Simulation summary

At the HSE06-D3//r2SCAN+rVV10 level, BuSH adsorbed on amorphous HfO2 with 6.7 OH per nm² (coverage 0.84 per nm², intact) (remark: not checked against measurements; one small patch, and a learned potential made the glass) shows an adsorption energy, negative when adsorption is favourable of -1.24 eV.
At the LAK ΔSCF on r2SCAN geometries level, an O atom (of a hydroxyl; neighbours Zn at 2.00 Å (which has 5 O), Ga at 2.05 Å (6 O), In at 2.25 Å (6 O); H at 0.975 Å; 0.97 Å from the defect) at interstitial H (charge -1; as a hydroxyl; nearest metals Zn at 2.5 Å, Ga at 2.8 Å, In at 2.9 Å, Zn at 3.0 Å and Ga at 3.1 Å) in amorphous InGaZnO4 quenched at 270 K/ps (remark: a learned potential made the glass; metals trap two of the electrons, and in HSE06 such forms are almost never as stable as charge +1; includes a lasting rearrangement of the glass; without the cell's charged background, about 0.2 eV higher per unit of positive charge) shows an oxygen 1s core-level binding energy minus its mean value in the film without defects of 1.63 eV.
According to transition-state theory with Eckart tunneling on r2SCAN-D4//ωB97X-D3(BJ), the gas-phase ligand-exchange reaction RhCl3 + Zn(C2H5)2 → Rh(C2H5)Cl2 + Zn(C2H5)Cl (remark: not checked against measurements; a ground state's spin is unsure; overstated, as the saddle lies below the reactants; the pair may be trapped as a complex) has a log10 of the bimolecular rate constant in cm³/(molecule·s) at 100 °C (high-pressure limit) of -10.2, a log10 of the bimolecular rate constant in cm³/(molecule·s) at 200 °C (high-pressure limit) of -11.1, a log10 of the bimolecular rate constant in cm³/(molecule·s) at 300 °C (high-pressure limit) of -11.7 and a log10 of the bimolecular rate constant in cm³/(molecule·s) at 400 °C (high-pressure limit) of -12.2.
At the transition-state theory on ωB97M-V//r2SCAN+rVV10 level, the reaction O-[C3H9Si]* + RuCp2 → O-Ru(C5H5)* + [C3H9Si]C5H5 (RuCp2 = bis(cyclopentadienyl)ruthenium) at a full inhibitor layer of (dimethylamino)trimethylsilane (bound by SiMe3(NMe2) + H* → SiC3H9* + C2H7N; 2.8 per nm²) on a-SiO2 slab with 4.1 surface OH per nm² (A = 1.45 nm², P = 10 Pa) (remark: not checked against measurements; a higher saddle may lie on the way; one patch of a glass that a learned potential made; the slab has a lower form; with estimated vibrations) shows a log10 of the first-order rate constant for reaction of the adsorbed species, in s⁻¹, at 250 °C of -28.8.
At the a mean-field microkinetic model on optB88-vdW//rev-vdW-DF2 (worse than guessing on published processes) level, ruthenium thermal ALD on the Ru(10-11) surface by alternating Ru(TMM)(CO)3 and H2 pulses (doses: 10 Pa for 2 s then 100 Pa for 10 s, with 5 s purges, tmm: trimethylenemethane) (remark: this model missed its lab check; the model has no sink for the precursor's carbon, so any that stays limits growth; self-limited growth, with solid C favoured) shows a net areal density of Ru atoms added per cycle at 400 °C of 0.71 atoms/nm².
According to HSE06 on r2SCAN geometries, V_Si at a 30° Shockley partial in cubic Si (Fd-3m) (Burgers vector 1/6⟨112⟩, line along ⟨110⟩, glide plane (111), core structure: glide set, with its core atoms paired along the line, one defect per 15.4 Å of line) (remark: the same calculation in r2SCAN missed its lab check) has a binding energy to the dislocation (positive = attractive) at a Fermi level 0.16 eV above the VBM of 1.83 eV and a binding energy to the dislocation (positive = attractive) at a Fermi level 1.11 eV above the VBM of 1.43 eV.
At the RPBE//rev-vdW-DF2 level, HCOO adsorbed on Mo(321) (periodic surface cell of 1.11 square nanometres) (remark: a forced packing, past saturation) shows an average formation energy ΔE_form per adsorbed species at 12.6 adsorbates/nm², with gaseous H2O, CH4 and H2 as references of 2.28 eV.
According to HSE06, phosphorus incorporated on the oxygen sublattice (P_O) in MgO (charge 0, spin 1/2, about D3d symmetry, nucleus: O with 6 Mg at 2.09 to 2.10 Å, 5.95 Å from the atom with the most spin, mean of 6 alike) has a ¹⁷O HFC principal value A_ii (lowest in magnitude) of -0.21 MHz, a ¹⁷O HFC principal value A_ii (second largest in magnitude) of -0.23 MHz, a ¹⁷O principal hyperfine coupling constant (largest in magnitude) of -1.17 MHz and a core-polarization contribution to the ¹⁷O isotropic hyperfine coupling constant of 0.21 MHz.
According to r2SCAN ΔSCF on r2SCAN+rVV10 geometries, a surface As atom (bonded to 3 Ga, and to Mo of the adsorbate; 0.3 Å below the adsorbate-free surface's top heavy atom) beside the adsorbed product of the step MoO2Cl2 → MoO2Cl* + Cl* on pristine GaAs(110) (coverage 0.74 × 10¹⁴ cm⁻²) (remark: its lab check passed, but had no case like this; its calibration, in a metal, may not carry over; the product may have lower forms) has a binding energy E_b of the arsenic 3d5/2 level with respect to the vacuum level of the surface without adsorbates (calibrated to one measured line) of 46.21 eV.